Formula; Space group; Theory; Bulk modulus [GPa]; measured
Ga2Se6Zn3; C2; r²SCAN; 49; -
CN3Zr4; R-3m; r²SCAN+rVV10; 258; -
Ge3V5; P6_3/mcm; r²SCAN+rVV10; 129; -
MgO3V; Cmcm; r²SCAN+U; 120; -
GaNiZr; P-62m; r²SCAN; 154; -
Ba3Pb2(BO3)3Br; C2221; r²SCAN; 53; -
La5PbTe4; I4/m; r²SCAN+rVV10; 58; -
NbRh; Pmma; r²SCAN; 234; -
As7Ga8N; F-43m; r²SCAN+rVV10; 80; -
TmFe4Si2; Pnnm; r²SCAN; 142; -
SmSI-type hafnium nitride chloride; -; r²SCAN+D4; 51; -
Tm2NpO6; P42/mnm; r²SCAN; 165; -
YRuIn2; Cmcm; r²SCAN; 93; -
ordered Mg0.4Cd0.6Te0.2S0.8; I-4m2; r²SCAN+rVV10; 57; -
S2Sc2Te; Immm; r²SCAN+rVV10; 57; -
MnSb2Ti5; I4/mcm; r²SCAN; 113; -
cation-ordered rock-salt lithium orthoniobate; -; r²SCAN; 104; -
IrGe2; Fm-3m; r²SCAN; 157; -
rutile ruthenium dioxide; -; r²SCAN; 264; bulk modulus = 270 GPa (rutile, isothermal)
AsHf2Te2; R-3m; r²SCAN+rVV10; 43; -
Cd3SeTe2; Imm2; r²SCAN+rVV10; 46; -
Sn5Te6; C2/m; r²SCAN+rVV10; 38; -
ordered Hf0.75Zr2.25O; R32; r²SCAN; 145; -
B2 TcTi; -; r²SCAN; 217; -
CPV3; Cmcm; r²SCAN; 238; -
Ir2SiZr; Cmcm; r²SCAN; 247; -
In3O6V; R-3; r²SCAN; 176; -
HfPt2Si; Pnma; r²SCAN; 216; -
Zr5BN4; C2/m; r²SCAN; 239; -
GeHfS3; Pnma; r²SCAN+rVV10; 28; -
AlFe3Mn4; R-3m; r²SCAN; 73; -
Hg2In2Na; I4/mmm; r²SCAN+rVV10; 36; -